Simulation summary

| Compound | Symmetry | System | Method | Mean Te–neighbor distance (4 nearest neighbors) [Å] |
|---|---|---|---|---|
| monoclinic Cd$_{3}$ZnTeSSe$_{2}$ | Pm | 2:2 superlattice | GGA-PBEsol | 2.715 |